First-principles data

## HfTi2TaN4 in P-6m2
DFT-r2SCAN results
relative spread of the superconducting gap Δ_k across the Fermi surface in r2SCAN: 42 %
coherence length ξ of the defect-free superconductor calculated with the r2SCAN functional: 47 nm
clean-limit London penetration depth: 71 nm
r2SCAN product λ⟨ω²⟩ of EPC constant and mean square phonon frequency: 1000 meV²
logarithmic average phonon frequency ω_log in r2SCAN: 29.4 meV

## Nb5C4N in P-3m1, #164
DFT-r2SCAN results
relative spread of the superconducting gap Δ_k across the Fermi surface in r2SCAN: 49 %
coherence length ξ of the defect-free superconductor calculated with the r2SCAN functional: 86 nm
clean-limit London penetration depth: 69 nm
r2SCAN product λ⟨ω²⟩ of EPC constant and mean square phonon frequency: 931 meV²
logarithmic average phonon frequency ω_log in r2SCAN: 27.1 meV

## Y2Sc3Se5 in R-3m
DFT-r2SCAN results
relative spread of the superconducting gap Δ_k across the Fermi surface in r2SCAN: 55 %
coherence length ξ of the defect-free superconductor calculated with the r2SCAN functional: 277 nm
r2SCAN London penetration depth λ_L in the clean limit: 78 nm
r2SCAN product λ⟨ω²⟩ of EPC constant and mean square phonon frequency: 151 meV²
logarithmic average phonon frequency ω_log in r2SCAN: 14.8 meV

## AlB2-type MgB2 in P6/mmm
DFT-r2SCAN results
relative spread of the superconducting gap Δ_k across the Fermi surface in r2SCAN: 181 %
coherence length ξ of the defect-free superconductor calculated with the r2SCAN functional: 49 nm
r2SCAN London penetration depth λ_L in the clean limit: 36 nm
r2SCAN product λ⟨ω²⟩ of EPC constant and mean square phonon frequency: 2929 meV²
logarithmic average phonon frequency ω_log in r2SCAN: 61.4 meV

## Pr4As3 in I-43d
DFT-r2SCAN results
relative spread of the superconducting gap Δ_k across the Fermi surface in r2SCAN: 23 %
coherence length ξ of the defect-free superconductor calculated with the r2SCAN functional: 27 nm
r2SCAN London penetration depth λ_L in the clean limit: 110 nm
r2SCAN product λ⟨ω²⟩ of EPC constant and mean square phonon frequency: 144 meV²
Allen–Dynes logarithmic average frequency: 10.8 meV

## Pr6OsTe2 in P-62m
DFT-r2SCAN results
relative spread of the superconducting gap Δ_k across the Fermi surface in r2SCAN: 48 %
ξ_clean: 83 nm
r2SCAN London penetration depth λ_L in the clean limit: 155 nm
r2SCAN product λ⟨ω²⟩ of EPC constant and mean square phonon frequency: 47 meV²
logarithmic average phonon frequency ω_log in r2SCAN: 5.5 meV

## Ti8N7 in P-3m1, #164
DFT-r2SCAN results
relative spread of the superconducting gap Δ_k across the Fermi surface in r2SCAN: 47 %
coherence length ξ of the defect-free superconductor calculated with the r2SCAN functional: 89 nm
r2SCAN London penetration depth λ_L in the clean limit: 58 nm
r2SCAN product λ⟨ω²⟩ of EPC constant and mean square phonon frequency: 992 meV²
logarithmic average phonon frequency ω_log in r2SCAN: 34.6 meV

## HgSn3SbAs in P21/m, #11
DFT-r2SCAN results
relative spread of the superconducting gap Δ_k across the Fermi surface in r2SCAN: 23 %
coherence length ξ of the defect-free superconductor calculated with the r2SCAN functional: 118 nm
r2SCAN London penetration depth λ_L in the clean limit: 47 nm
r2SCAN product λ⟨ω²⟩ of EPC constant and mean square phonon frequency: 92 meV²
logarithmic average phonon frequency ω_log in r2SCAN: 7.5 meV

## ScTc2 in P63/mmc, #194
DFT-r2SCAN results
relative spread of the superconducting gap Δ_k across the Fermi surface in r2SCAN: 51 %
ξ_clean: 15 nm
r2SCAN London penetration depth λ_L in the clean limit: 73 nm
r2SCAN product λ⟨ω²⟩ of EPC constant and mean square phonon frequency: 335 meV²
logarithmic average phonon frequency ω_log in r2SCAN: 13.2 meV

## Ti4NbCN4 in P63/mmc
DFT-r2SCAN results
relative spread of the superconducting gap Δ_k across the Fermi surface in r2SCAN: 38 %
coherence length ξ of the defect-free superconductor calculated with the r2SCAN functional: 46 nm
r2SCAN London penetration depth λ_L in the clean limit: 66 nm
r2SCAN product λ⟨ω²⟩ of EPC constant and mean square phonon frequency: 1221 meV²
logarithmic average phonon frequency ω_log in r2SCAN: 36.2 meV

## Ho8Th in I4/mmm
DFT-r2SCAN results
relative spread of the superconducting gap Δ_k across the Fermi surface in r2SCAN: 34 %
coherence length ξ of the defect-free superconductor calculated with the r2SCAN functional: 45 nm
r2SCAN London penetration depth λ_L in the clean limit: 91 nm
twice the first moment of the Eliashberg function α²F(ω): 68 meV²
logarithmic average phonon frequency ω_log in r2SCAN: 8.0 meV

## HoYRu2B4 in Amm2
DFT-r2SCAN results
relative spread of the superconducting gap Δ_k across the Fermi surface in r2SCAN: 63 %
coherence length ξ of the defect-free superconductor calculated with the r2SCAN functional: 15 nm
r2SCAN London penetration depth λ_L in the clean limit: 180 nm
r2SCAN product λ⟨ω²⟩ of EPC constant and mean square phonon frequency: 1048 meV²
logarithmic average phonon frequency ω_log in r2SCAN: 22.3 meV
B_c(0 K): 92 mT

## Hf5TiN5 in C2/m
DFT-r2SCAN results
relative spread of the superconducting gap Δ_k across the Fermi surface in r2SCAN: 107 %
coherence length ξ of the defect-free superconductor calculated with the r2SCAN functional: 80 nm
clean-limit London penetration depth: 65 nm
r2SCAN product λ⟨ω²⟩ of EPC constant and mean square phonon frequency: 718 meV²
logarithmic average phonon frequency ω_log in r2SCAN: 20.8 meV

## V5WSi2 in Pmn21, #31
DFT-r2SCAN results
relative spread of the superconducting gap Δ_k across the Fermi surface in r2SCAN: 39 %
coherence length ξ of the defect-free superconductor calculated with the r2SCAN functional: 3 nm
r2SCAN London penetration depth λ_L in the clean limit: 121 nm
r2SCAN product λ⟨ω²⟩ of EPC constant and mean square phonon frequency: 1023 meV²
logarithmic average phonon frequency ω_log in r2SCAN: 25.5 meV